La3YBi4 in Cmmm, +6.75% shear strain between [100] and [001] by DFT (PBEsol) -> min. optical phonon freq. at Γ (imag. as negative) 42.74 cm⁻¹
AlBa<sub>3</sub>O<sub>4</sub>F in I4/mcm, #140 by r2SCAN meta-GGA -> min. optical phonon freq. at Γ (imag. as negative) 35.62 cm⁻¹
AgMg<sub>3</sub>Ba<sub>2</sub> in R-3m, #166 by SevenNet-l3i5 (machine-learned potential) -> min. optical phonon freq. at Γ (imag. as negative) 38.72 cm⁻¹
ordered In<sub>0.75</sub>Ga<sub>0.25</sub>Te<sub>0.5</sub>Se<sub>0.25</sub>S<sub>0.25</sub> in Cm, #8, [001]–[010] shear strain: +4.5% by HSE06+D3(BJ) -> min. optical phonon freq. at Γ (imag. as negative) 39.97 cm⁻¹